{"compound": "CCCCC* fragmentation step giving CCC* + C2* on an Rh(111) slab", "method": "rev-vdW-DF2", "C-C distance in the transition state (breaking bond) [Å]": 2.01, "magnitude of the transition state's imaginary frequency (rigid slab) [cm-1]": 287, "net Bader charge on the adsorbate in the transition state [e]": -1.24, "zero-point correction to the forward barrier [eV]": -0.04}
{"compound": "ring opening of adsorbed cyclo[C(CHC)CHCHCHCH] to CHCHCHCHCCHC* on Ir(111)", "method": "rev-vdW-DF2", "C-C distance in the transition state (breaking bond) [Å]": 1.96, "magnitude of the transition state's imaginary frequency (rigid slab) [cm-1]": 610, "net Bader charge on the adsorbate in the transition state [e]": -0.61, "zero-point correction to the forward barrier [eV]": -0.08}
{"compound": "CH3C(O)2CC(CH2)O* fragmentation step giving CH3C(O)O* + CH2C(C)O* on an Mo(111) slab", "method": "rev-vdW-DF2", "C-C distance in the transition state (breaking bond) [Å]": 2.03, "magnitude of the transition state's imaginary frequency (rigid slab) [cm-1]": 373, "net Bader charge on the adsorbate in the transition state [e]": -2.53, "zero-point correction to the forward barrier [eV]": -0.05}
{"compound": "CH2C(C)CCCH* fragmentation step giving CH2C(C)C* + CHC* on an Ru(10-15) slab", "method": "rev-vdW-DF2", "C-C distance in the transition state (breaking bond) [Å]": 2.02, "magnitude of the transition state's imaginary frequency (rigid slab) [cm-1]": 183, "net Bader charge on the adsorbate in the transition state [e]": -1.66, "zero-point correction to the forward barrier [eV]": -0.04}